formula  symmetry  system  theory  result
Ta2VC3  I4/mmm  -0.75% biaxial strain in the (001) plane  revTPSS  density of states within about 0.2 eV of the Fermi level 0.376 states/eV per atom; energy relative to the unstrained cell 3.550 meV/atom; mean in-plane stress, positive in tension -6.644 GPa
InSn  Pm-3m  -  DFT-r2SCAN  density of states within about 0.2 eV of the Fermi level 0.487 states/eV per atom; mean Fermi velocity 13.99 10⁵ m/s